With PBEsol ΔSCF on r2SCAN+rVV10 geometries, we obtain for an O atom (bonded to H and C, and to Ga of the surface) of intact adsorbed MeOH on bare GaN(10-10) (coverage 1.01 per nm²) (remark: not checked against measurements; at best metastable, as a reacted form is lower) a core-level O 1s binding-energy shift (relative to O bonded to H and C in gaseous MeOH) of 0.27 eV.
Calculations on Hf(N(CH₃)₂)2Cp(ads) on hafnium/nitrogen-terminated HfN(100) with r2SCAN+rVV10//rev-vdW-DF2 (remark: the same calculation in rev-vdW-DF2 missed its lab check) yield a formation energy (against Hf(s), CH4(g), NH3(g) and H2(g)) of 5.76 eV.
Calculations on an O atom (bonded to 2 In and 1 Ga at 1.84 to 2.06 Å) in In-Ga-O in the amorphous phase (In:Ga at. ratio 1:1) (pristine, quenched model 5) with r2SCAN with semicore states (remark: such values missed their lab check; a learned potential made the glass) yield a quadrupole coupling C_Q of ¹⁷O of 5.10 MHz.
With r2SCAN on HSE06 geometries, we obtain for osmium incorporated on the silicon sublattice (Os_Si) in 4H-carborundum (P6₃mc) (4H polytype, charge +1, spin 1/2, on the quasi-cubic site of Si, about Cs symmetry, nucleus: Si with 4 C at 1.87 to 1.91 Å, 3.11 Å from the atom with the most spin, mean of 4 alike) (remark: the isotropic part lacks core polarization) an isotropic ²⁹Si hyperfine coupling a of -30.9 MHz and an axial ²⁹Si hyperfine coupling b (A∥ = a + 2b) of -4.02 MHz.
Calculations on wurtzite CdSe (P63mc) with I on 2.78% of the Se sites (4.9×10²⁰ cm⁻³) (periodic array of neutral dopants, at the undoped r2SCAN+rVV10 lattice, no spin-orbit coupling) with TASK on r2SCAN geometries (remark: not checked against measurements) yield a dopant scattering potential for electrons (rms matrix element times cell volume, between states 0.45 Å⁻¹ apart and 0.98 eV from the band edge) of 26 eV Å³.
Calculations on an O atom (bonded to 3 In and 1 Ga; 3.33 Å from the defect) at an O vacancy (charge 0; the missing O was bonded to 2 In and 2 Ga; nearest metals Ga at 1.5 Å, In at 1.8 Å, In at 2.2 Å, Ga at 2.5 Å and Ga at 3.7 Å) in In-Ga-O in the amorphous phase (In:Ga at. ratio 1:2) with r²SCAN (remark: not checked against measurements; a learned potential made the glass; with the core hole its sign may differ) yield an initial-state O 1s binding-energy shift (relative to its element's mean in the defect-free film) of -0.06 eV and an initial-state O 1s binding-energy shift (relative to the same atom without the defect) of 0.13 eV.
Calculations on the gallium–sulfur complex (Ga_Ge–S_Ge) in Ge (germanium) (at the measured lattice, charge 0, spin 1/2, about C3v symmetry, nucleus: S with 3 Ge at 2.48 to 2.49 Å and 1 Ga at 2.52 Å, part of the defect, 2.48 Å from the atom with the most spin) with r2SCAN on HSE06 geometries (remark: the cell is far too small for this state; sensitive to the k-mesh) yield a quadrupole coupling eQVzz/h of ³³S of 9.20 MHz and a net spin on the atom (in its Voronoi cell) of 0.056 electrons.
With RPBE on r2SCAN geometries, we obtain for the recoil ejection of O from the surface of MgO(100) after 11.4 per nm² O-to-2 F replacements on the bare surface (O recoil perpendicular to and away from the surface, site 2.09 Å below the outermost atom, 4 O–Mg surface bonds, cell area 1.41 nm², 0 K) (remark: not checked against measurements) a frozen-atom removal energy (to take neutral O far away with every atom frozen) of 8.97 eV.
With LAK on r2SCAN geometries, we obtain for an O atom (bonded to 2 In and 1 Ga; 2.77 Å from the defect) at interstitial H (charge -1; as a hydroxyl; nearest metals Ga at 2.4 Å, In at 2.8 Å, In at 3.0 Å, In at 3.2 Å and Ga at 3.2 Å) in amorphous In-Ga-Zn oxide (In:Ga:Zn = 3:2:1) (remark: such values missed their lab check; a learned potential made the glass; it may ionize in a larger cell; metals trap two of the electrons, and in HSE06 such forms are almost never as stable as charge +1; includes a lasting rearrangement of the glass) a quadrupole coupling C_Q of ¹⁷O of 5.11 MHz.
With HSE06 on r2SCAN geometries, we obtain for an O atom (bonded to 1 In and 2 Ga; 2.83 Å from the defect) at an O vacancy holding one H (charge -1; as H on metal; the missing O was bonded to 1 In, 1 Ga and 2 Zn; nearest metals Zn at 1.9 Å, Zn at 2.0 Å, Ga at 2.2 Å, In at 2.2 Å and Ga at 3.4 Å) in amorphous In-Ga-Zn-O (In:Ga:Zn = 1:4:1) (remark: such values missed their lab check; a learned potential made the glass; metals trap two of the electrons, and in HSE06 such forms are almost never as stable as charge +1; includes a lasting rearrangement of the glass) a quadrupole coupling C_Q of ¹⁷O of 5.74 MHz.
With BEEF-vdW on rev-vdW-DF2 geometries, we obtain for an ordered monolayer of the amine C10H6F17N (R-NH2 → RNH2*, R = 1H,1H,2H,2H-perfluorodecyl) on clean monoclinic ZrO₂(001) (packing density 3.73 molecules/nm², 1 per supercell) (remark: not checked against measurements; the surface may rebuild to a lower form) a reaction energy per molecule (from the uncoated surface and the gas, negative if favourable) of -1.86 eV.
Calculations on a Ga atom (bonded to 4 O at 1.81 to 1.89 Å) (the higher in coupling of 2 such) in Ga-Zn-O in the amorphous phase (Ga:Zn at. ratio 1:1) (pristine, quenched model 6) with LAK on r2SCAN geometries (remark: such values missed their lab check; a learned potential made the glass) yield a quadrupole coupling C_Q of ⁷¹Ga of -16.0 MHz.
With rev-vdW-DF2, we obtain for the reaction Ni(iPr-dad)2* → Ni(CH3CH(CH3)NCHCHNC(CH3)CH3)(iPr-dad)* + H* on Al-terminated Ni2Al3(10-11) (iPr-dad: 1,4-diisopropyl-1,4-diazabutadiene) (remark: a reactant or product has no intact minimum) a C-H distance in the transition state (breaking bond) of 1.78 Å, a magnitude of the transition state's imaginary frequency (rigid slab) of 344 cm-1, a net Bader charge on the adsorbate in the transition state of -1.84 e and a zero-point correction to the forward barrier of -0.13 eV.
Calculations on an excess Cr atom in non-crystalline InGaZnO₄ (q = +3 e, averaged over the simulation cells) with PBEsol on r2SCAN geometries (remark: not checked against measurements; a learned potential made the glass; an electronic state is unsure) yield a barrier to migrate 10 Å from its lowest site of 2.88 eV.
With r²SCAN, we obtain for In at the Σ11 (113)[11̄0] symmetric tilt grain boundary in bcc Mo (Mo substitutional site, 3.1 Å off the boundary plane, 1 solute/0.99 nm²) (remark: this method missed its lab check) a segregation energy from a substitutional site in bulk Mo (negative if bound) of -0.50 eV.
With HSE06 on r2SCAN+rVV10 geometries, we obtain for GaN:Be,Hf (12.5 and 12.5 cat%, respectively), layered hexagonal structure with the layers fixed flat (zero external stress, random alloy modelled by one Ga₃₆Be₆Hf₆N₄₈ SQS) (remark: this method missed its lab check) a computed band gap (counting any defect levels) of 2.39 eV.
Calculations on an O vacancy near the interface of amorphous Al2O3 on amorphous SiO2 (5.2 Å into the amorphous Al2O3 from interface 1, total charge 0, reaction: among the atoms of the O vacancy + H2, a step that breaks Al-O, Al-H, Al-H, Al-O, Al-H and Al-O and forms Al-O, Al-O, Al-O and Al-H) with HSE06 + transition-state theory with a kT/h prefactor (remark: one path at one site in one model; a more direct path may be much lower; the products have a lower arrangement; the end differs between HSE06 and r2SCAN; not checked against measurements) yield a log10 of the zero-point-corrected reverse rate per second (at 125 °C) of 8.3 and a log10 of the zero-point-corrected reverse rate per second (at 400 °C) of 10.4.
Calculations on Ru(dmbd)(CO)3 adsorbed on Ru(10-15) (dmbd: 2,3-dimethylbutadiene) with detailed balance with unit sticking on RPBE//rev-vdW-DF2 (remark: the same calculation in rev-vdW-DF2 missed its lab check on binding energies) yield a log10 of the desorption rate constant in s⁻¹ (200 °C) of -0.5, a log10 of the desorption rate constant in s⁻¹ (300 °C) of 3.0 and a log10 of the desorption rate constant in s⁻¹ (400 °C) of 5.5.
Calculations on the recoil ejection of Ir from the surface of bare (111) face of Ir (initial kinetic energy 12.25 eV on the highest Ir atom (Ir-Ir bonds to the surface: 9), velocity 25° from the outward normal at a random open azimuth, 0.76 nm² cell, 0 K, one trajectory) with r2SCAN molecular dynamics yield a kinetic energy of the Ir along the normal (at 162.77 fs) of 1.15 eV, a kinetic energy of the Ir along the normal (at 217.99 fs) of 0.49 eV and a kinetic energy of the Ir along the normal (at 305.66 fs) of 0.23 eV.
Calculations on the Rh(111)/Pca2_1-Hf₀.₅Zr₀.₅O₂(111)/Rh(111) junction in short circuit (6 cation planes thick, ordered alloy, fcc Rh strained to fit the film, abrupt single-domain model, polarization counted from cubic fluorite, polarized from bottom to top, with one O vacancy just under cation plane 3 from the bottom (by its place in the cubic fluorite), on a site that is threefold in the bulk, one per 45 Å², neutral cell) with LDA on r2SCAN+rVV10 geometries (remark: not checked against measurements; includes a local reversal of the film's polarization; the defect may be spread over several sites; includes a change in the film far from the defect; includes a slide or shear of the stack; includes the electrode's rearranging) yield a vacancy formation energy (relative to O2 at 0 K, uncorrected) of 4.75 eV.
Calculations on the aqueous cleavage of the Ga-O bond of GaCl2(H2O)-OGa(OH)2(H2O) (a cluster model of Ga2O3) by HCl (3 further explicit waters, etchant at 1 mol/L, its parts already together, a path on which the metal first binds the new group) with ωB97M-V/SMD//B3LYP-D4 (remark: this method missed its lab check; includes the metal's uptake of water; the metal may hold too few waters; forms with a further bridge, which can be much lower, were left out) yield an electronic energy of the reactant complex relative to the separated reactants of -111.5 kJ/mol, an electronic energy of the first transition state relative to the separated reactants (Ga-Cl forms) of -83.6 kJ/mol, an electronic energy of the intermediate relative to the separated reactants (with the bond whole and a new group other than water on the metal) of -103.4 kJ/mol, an electronic energy of the second transition state relative to the separated reactants (Ga-O breaks) of -84.6 kJ/mol and an electronic energy of the product complex relative to the separated reactants of -86.7 kJ/mol.
With r2SCAN on HSE06 geometries, we obtain for the tungsten–hydrogen complex (W_Hf–Hᵢ) in ordered Hf₀.₅Zr₀.₅O₂ (Pc) (polar orthorhombic phase, Hf and Zr in alternate (001) planes, charge -1, spin 1, about C1 symmetry, nucleus: W with 1 H at 1.70 Å and 6 O at 2.05 to 2.20 Å, part of the defect and with the most spin) a net spin on the atom (in its Voronoi cell) of 1.412 electrons.
With DD-r2SCAN, we obtain for the carbon–tin complex (C_O–Sn_Si) in alpha-quartz silicon(IV) oxide (P3₂21) (lowest formation energy configuration for each q) (remark: not checked against measurements) a relaxation volume (charge -1, Fermi level at the valence band top) of 26.2 Å³ and a relaxation volume (charge -1, Fermi level at the conduction band bottom) of 5.5 Å³.
Calculations on the removal of one surface atom as NH3(g) on rearranged bare (0001)-oriented beta-Si₃N₄ surface that has adsorbed 2.7 × 10¹⁴ HF molecules/cm² (cell area 1.50 nm²) with rev-vdW-DF2//r2SCAN+rVV10 (remark: not checked against measurements; a rebuilt layer, which a real surface needn't reach; an upper bound) yield a removal energy (at the easiest site found, with any ligands taken from the surface) of 9.39 eV.